{"compound": "IrPtRhTi", "space_group": "#47", "method": "r²SCAN", "maximum distance from Pt to its first-shell neighbors [Å]": 2.745}